formula; space group; system; lab value; theory; remark; result
orthorhombic Mg5Zn2Se7; Immm; -; -; r²SCAN; -; conduction-band effective mass 0.40 m₀
Cd3ZnTe4; P-43m; Au substituting for Zn, 1 in 4; -; PBEsol; -; "theoretical maximum gap around the Fermi energy 0.541 eV; theoretical HOMO-LUMO gap 0.000 eV"
trigonal GaAl5P3As3; P3m1; -; -; PET-OMAD-S (machine-learned potential); -; "Hill-averaged shear modulus G_H 39.34 GPa; polycrystalline Young's modulus (Hill) 100.4 GPa; C11 135.7 GPa; C12 49.51 GPa; C13 39.67 GPa; C33 143.3 GPa"
ZrSiS; P4/nmm; neutral Si vacancy, 24-atom cell; -; r²SCAN; -; "mean outward NN displacement Δr around the defect -0.001 Å; largest displacement of a host atom 0.075 Å"
rhombohedral CdSnAs2; R-3m; (11-20) slab, 4.0-Å-thick slab; CdSnAs2 (I-42d): electron affinity 4.9 eV; rSCAN; -; EA 3.97 eV
monoclinic Ga2AlAs2Sb; Cm; (010) slab, 8.4-Å-thick slab; -; PBE; -; surface energy γ 0.54 J m-2
beta-Si3N4; P63/m; neutral missing Si atom (v_Si), 28-atom simulation cell, Si-rich chemical potentials; -; PBE; -; E_form 11.30 eV
tetragonal K2TaNbO6; P4/mmm; -; -; PBEsol; -; "cell length a 3.986 Å; c-axis lattice parameter 7.972 Å"
Sr3Hg2; P4/mbm; (100) surface, 13.7 Å film; -; revPBE; doubtful: it includes the strain energy of another functional's geometry; surface energy γ 0.43 J m-2
HfO2; P42/nmc; (100) surface, 7.1 Å film; -; HSE03; -; IP 6.60 eV
PdPt2SeS5; -; two-dimensional (2D) nanosheet; -; PET-OMAD-S+D3(BJ) (machine-learned potential); doubtful: the cell and its end members may not have kept one structure; enthalpy of mixing from the two-dimensional end members Pt3SeS5 and Pd3SeS5 of the same structure type -2.781 meV/atom
BiSb3Se2Te4; Cm; (010) surface, 4.2 Å film; -; LDA; -; EA 3.77 eV
tetragonal SrHfO3; -; (100) slab, 11.4-Å-thick slab; -; PBEsol; -; surface energy γ 1.30 J m-2
orthorhombic Fe3Co; Cmmm; (010) slab, 8.1-Å-thick slab; -; LDA; doubtful: it includes the strain energy of another functional's geometry; surface energy γ 2.91 J m-2
α-cristobalite SiO2; -; (100) slab, 10.2-Å-thick slab; SiO2 (phase not stated): mean surface energy 0.2577 J/m² (powder, filler surface in air, sum of dispersion and polar components, gravimetric wetting measurement); MACE-MPA-0 (machine-learned potential); -; surface energy γ 1.79 J m-2
tetragonal BaCa2NBi; P4/mmm; -; -; PBE+D4; -; bulk elastic modulus 47 GPa
NiSeS; P21/c; (001) surface, 5.7 Å film; -; optB88-vdW; doubtful; density of states within about 0.2 eV of the Fermi energy 0.478 states/eV per atom
orthorhombic TaW; Cmmm; -; -; r²SCAN; -; "cell length a 3.231 Å; unit-cell parameter b 4.619 Å; c-axis lattice parameter 4.515 Å"
In3Ga2N2As3; Cm; -; -; LDA; -; V/N 19.7 Å³/atom
trigonal W2SSe2Te; P3m1; Br on the Se site (Br_Se) (site 3 of 4), 25% Br doping; -; LDA; -; theoretical HOMO-LUMO gap 0.000 eV
rhombohedral Ga3AlS6; R3; -; -; HSE06+D3(BJ); -; "theoretical maximum gap around the Fermi energy 2.137 eV; theoretical HOMO-LUMO gap 2.137 eV"
orthorhombic Si2N2O; Cmc21; -; -; r²SCAN; -; theoretical band gap 5.63 eV
alpha-quartz GeO2; P3221; N substituting for O, 16.7% N; -; mBJ; -; "net magnetic moment of the simulation cell (spin only) 1 μB; highest spin moment of any atom 0.615 μB"
tetragonal ScAlN2; P4/mmm; (110) slab, 10.7-Å-thick slab; -; HSE06; -; IP 4.19 eV